1. cubic LiMg2Ag (Fm-3m): PBE lattice constant a 6.679 Å, density 3.643 g/cm³, mean distance to the nearest neighbour 2.892 Å, shortest distance between two atoms 2.892 Å
2. rhombohedral Cd2Al3CrS8 (R-3m): r2SCAN lattice constant a 7.264 Å, lattice constant c 17.90 Å
3. monoclinic Ga3AlN4 (Cm): PBEsol lattice constant a 11.65 Å, lattice constant b 3.165 Å, lattice constant c 5.478 Å
4. tetragonal SiO2 (I41/amd), point defect N_O, N doping level: 12.5%: PBE lattice constant a 3.558 Å, lattice constant c 8.610 Å, mean distance from the doped site to its 3 nearest neighbours 1.835 Å, change in volume per atom 1.483 %
5. rhombohedral BaTiO3 (R3m), N substituting for O, 8.33% N: PBEsol lattice constant a 5.662 Å, lattice constant c 6.962 Å, mean distance from the doped site to its nearest neighbour 2.004 Å, change in volume per atom 0.728 %
6. orthorhombic NbCoPb (Imm2), point defect Fe_Co, +3% equibiaxial strain parallel to (110), Fe doping level 12.5%: PBEsol lattice constant a 4.108 Å, lattice constant b 4.353 Å, lattice constant c 6.157 Å, mean distance from the doped site to its 8 nearest neighbours 2.614 Å, change in volume per atom 0.046 %
7. rhombohedral NaSbSe2 (R-3m), point defect Br_Se, 1 of 32 replaced: r2SCAN lattice constant a 4.153 Å, lattice constant c 20.98 Å, mean distance from the doped site to its 6 nearest neighbours 3.077 Å, change in volume per atom 1.050 %
8. rhombohedral SrSnSe2 (R-3m): PBE lattice constant a 4.390 Å, lattice constant c 21.58 Å, density 5.039 g/cm³, mean distance to the nearest neighbour 3.097 Å, shortest distance between two atoms 3.086 Å
9. monoclinic In2PAs (Cm): PBE lattice constant a 22.31 Å, lattice constant b 4.294 Å, lattice constant c 7.442 Å, β of the conventional cell 109.5 °
10. TiTaSi4 (F222), Sc substituting for Ta, 25% Sc: r2SCAN lattice constant a 4.833 Å, lattice constant b 8.320 Å, lattice constant c 8.611 Å, mean distance from the doped site to its 10 nearest neighbours 2.730 Å, change in volume per atom 1.474 %
11. Al2NP (R-3m): PBEsol lattice constant a 3.142 Å, lattice constant c 16.59 Å, density 3.474 g/cm³, mean distance to the nearest neighbour 2.220 Å, shortest distance between two atoms 2.151 Å
12. orthorhombic GeSi2 (Imm2): PBE lattice constant a 3.937 Å, lattice constant b 11.80 Å, lattice constant c 5.563 Å
13. trigonal TaMoSSe3 (P3m1): PBE+D3(BJ) lattice constant a 3.320 Å, lattice constant c 12.51 Å
14. Pt (Fm-3m): PBEsol lattice constant a 3.918 Å [experiment: a = 3.91 Å (fcc, X-ray diffraction)]
15. rhombohedral Sn4As3 (R-3m), point defect Si_As (site 1 of 2), 1 of 12 replaced: r2SCAN lattice constant a 4.091 Å, lattice constant c 36.39 Å, mean distance from the doped site to its 6 nearest neighbours 2.809 Å, change in volume per atom -1.040 %
16. Th5Bi3 (P63/mcm): r2SCAN lattice constant a 9.576 Å, lattice constant c 6.494 Å